compound & symmetry & case & theory & remark & conduction-band effective mass [m₀] \\
\hline
benzene I (C₆H₆) & - & +2.25% (010) biaxial strain & rVV10 & doubtful & 1.74 \\
SrZrTi2O7 & C2 & on the lattice of CaZrTi2O7 & HSE06 hybrid DFT & doubtful & 2.14 \\